First-principles data

crystal & system & functional & remark & result \\
\hline
the aqueous cleavage of the Si-O bond of Si(OH)3-OGa(OH)2(H2O) (a cluster model of a silicate of Ga) by water (helped by H3PO4) & 3 further explicit waters, etchant at 1 mol/L, associative path & r2SCAN-D4/SMD//B3LYP-D4 & this method missed its lab check; B3LYP-D4 and ωB97M-V disagree, so the saddle may be misplaced; the metal has fewer neighbors than in many solids, so may react far more easily than its film; the metal may hold too few waters; forms with a further bridge, which can be much lower, were left out & Gibbs energy barrier at 25 °C (largest rise from the reactants or any minimum reached first) 62.9 kJ/mol; log10 of the Eyring rate per bond in s⁻¹ (25 °C, 1 mol/L of etchant) 1.8 \\
titanium silicate model compound SiF$_3$-OTi(OH)$_3$ undergoing Si–O cleavage by HF combined with H$_3$O⁺ in aqueous medium & associative alternative to the most favorable pathway found, 1 M etchant as a preformed complex, 3 added explicit waters & PBE0-D3(BJ)/SMD//B3LYP-D4 & this method missed its lab check; the metal has fewer neighbors than in many solids, so may react far more easily than its film; the metal may hold too few waters; forms with a further bridge, which can be much lower, were left out & Gibbs energy barrier at 25 °C (largest rise from the reactants or any minimum reached first) 41.7 kJ/mol \\
the aqueous oxidation of the Ge-Ge bond of Ge(OH)F2-GeH3 (a cluster model of germanium) by H2O2 & 3 further explicit waters, etchant at 1 mol/L, a second alternative to the lowest path found, multistep oxidation & LC-ωPBE-D3(BJ)/SMD//B3LYP-D4 & this method missed its lab check; ωB97M-V's barriers for Ge and SiGe are far above those from measured etch rates & Gibbs energy barrier at 25 °C (largest rise from the reactants or any minimum reached first) 158.9 kJ/mol \\
Si–O bond breaking by H$_3$PO$_4$(aq) in the oxide of SiGe modeled as a SiF$_3$-OGe(OH)$_3$ cluster & 3 additional explicit water molecules, 1 M etchant, associative mechanism & r2SCAN-D4/SMD//B3LYP-D4 & this method missed its lab check & Gibbs energy barrier at 25 °C (largest rise from the reactants or any minimum reached first) 38.7 kJ/mol; log10 of the Eyring rate per bond in s⁻¹ (25 °C, 1 mol/L of etchant) 6.0 \\
the aqueous cleavage of the Si-O bond of Si(OSiH3)(OH)2-OSiH3 (a cluster model of SiO2) by H3PO4 & 4 further explicit waters, etchant at 1 mol/L, associative path & ωB97M-V/SMD//B3LYP-D4 & this method missed its lab check & Gibbs energy barrier at 25 °C (largest rise from the reactants or any minimum reached first) 67.8 kJ/mol; log10 of the Eyring rate per bond in s⁻¹ (25 °C, 1 mol/L of etchant) 0.9; log10 of the second-order Eyring rate constant per bond in L mol⁻¹ s⁻¹ (25 °C, dilute limit) 0.9 \\
OH⁻-induced splitting of SiF$_3$-NHSi(CH$_3$)$_3$ (SiCN model cluster) at its Si–N bond under aqueous conditions & associative alternative to the lowest reaction path identified, at 1 M etchant with 3 more explicit waters & r2SCAN-D4/SMD//B3LYP-D4 & this method missed its lab check; ωB97M-V's Si-N barriers are far below those from measured etch rates & Gibbs energy barrier at 25 °C (largest rise from the reactants or any minimum reached first) 47.6 kJ/mol \\
the aqueous cleavage of the Cd-Se bond of Cd(OH)(H2O)2-SeH (a cluster model of CdSe) by HCl & 3 further explicit waters, etchant at 1 mol/L, its parts already together, a path on which the metal first binds the new group & r2SCAN-D4/SMD//B3LYP-D4 & this method missed its lab check; the metal has fewer neighbors than in many solids, so may react far more easily than its film; the metal may hold too few waters; ωB97M-V's barriers on metals are below measured ones & Gibbs energy barrier at 25 °C (largest rise from the reactants or any minimum reached first) 50.3 kJ/mol; log10 of the Eyring rate per bond in s⁻¹ (25 °C, 1 mol/L of preassociated etchant) 4.0 \\
Si–Si bond oxidation by H$_2$O$_2$ in the presence of NH$_3$ in water (SiH$_2$(SiH$_3$)-SiH$_3$ cluster model of Si) & 3 additional explicit waters, 1 M preassociated etchant, alternative (not the lowest) path, multistep oxidation & r2SCAN-D4/SMD//B3LYP-D4 & this method missed its lab check; rough, as a constrained structure stands in for a saddle & Gibbs energy barrier at 25 °C (largest rise from the reactants or any minimum reached first) 49.4 kJ/mol \\
NH$_2$O⁻ attack on cluster-modeled low-k organosilicate (Si(OH)F$_2$-CH$_3$) in water with Si-C bond rupture & 3 additional explicit water molecules, 1 M etchant, associative mechanism & r2SCAN-D4/SMD//B3LYP-D4 & this method missed its lab check & Gibbs energy barrier at 25 °C (largest rise from the reactants or any minimum reached first, even off the path) 108.4 kJ/mol; log10 of the Eyring rate per bond in s⁻¹ (25 °C, 1 mol/L of etchant) -6.2 \\
the aqueous cleavage of the Si-N bond of Si(OH)3-NHSi(CH3)3 (a cluster model of SiCN) by water (helped by H3PO4) & 3 further explicit waters, etchant at 1 mol/L, associative path & r2SCAN-D4/SMD//B3LYP-D4 & this method missed its lab check; ωB97M-V's Si-N barriers are far below those from measured etch rates & Gibbs energy barrier at 25 °C (largest rise from the reactants or any minimum reached first) 35.8 kJ/mol; log10 of the Eyring rate per bond in s⁻¹ (25 °C, 1 mol/L of etchant) 6.5 \\
breaking of Si-C in SiH-CH$_2$ at a Si$_4$(CH$_2$)$_6$ cage corner, with H on all other corners, by HF$_2$⁻ in water, as a cluster model of SiC & direct mechanism with no adduct intermediate, 3 additional explicit waters, etchant concentration 1 mol/L & r2SCAN-D4/SMD//B3LYP-D4 & this method missed its lab check & Gibbs energy barrier at 25 °C (largest rise from the reactants or any minimum reached first) 156.0 kJ/mol; log10 of the Eyring rate per bond in s⁻¹ (25 °C, 1 mol/L of etchant) -14.5 \\
Ti–N bond breaking by HF$_2$⁻(aq) in the TiF$_3$-NHTi(OH)$_3$ cluster model of an oxidized Ti nitride surface & 3 additional explicit waters, etchant concentration 1 mol L⁻¹, via initial coordination of the entering ligand to the metal, not the lowest route located & ωB97M-V/SMD//B3LYP-D4 & this method missed its lab check; rough, as a constrained structure stands in for a saddle; the metal has fewer neighbors than in many solids, so may react far more easily than its film; the metal may hold too few waters; ωB97M-V's barriers on metals are below measured ones; forms with a further bridge, which can be much lower, were left out & Gibbs energy barrier at 25 °C (largest rise from the reactants or any minimum reached first) 52.6 kJ/mol \\